According to PET-OMAD-S (machine-learned potential), cubic perovskite KMgF₃ [Pm3̄m] (+1.2% (001) biaxial strain) has a ΔE vs. the undeformed cell of 1.701 meV atom⁻¹ and an average in-plane stress (tensile positive) of 1.736 GPa.
According to r²SCAN, Cd₄SSe₂Te [Pm] ((001) plane strained biaxially by +2%, remaining dimensions unchanged) (remark: doubtful: two programs disagree under PBEsol) has a ΔE vs. the undeformed cell of 7.001 meV atom⁻¹.
At the PET-MAD-S 1.6 (machine-learned potential) level, Ti₂SiGe [Pmmm] (shear strain of +4.5% between the [010] and [001] directions) shows a ΔE vs. the undeformed cell of 0.314 meV atom⁻¹ and a shear stress of 0.028 GPa.
At the r²SCAN level, Sc₃AlN₄ [P2₁/m] ((001) plane strained biaxially by -3.6%, remaining dimensions unchanged) shows a ΔE vs. the undeformed cell of 54.39 meV atom⁻¹ and an average in-plane stress (tensile positive) of -23.96 GPa.